| compound | functional | segregation energy with respect to a bulk site [eV] | ΔΦ$_{Bn}$ [eV] | ΔV (doped − undoped) [Å3] |
|---|---|---|---|---|
| B_Si defect with 1 Ti and 4 Si in its coordination shell at site 5 in plane 1 of the Si/a-Ti$_{0.50}$Si$_{0.50}$ junction (wide sample 6) | r²SCAN (VASP, relaxed) | -0.58 | 0.099 | -9.98 |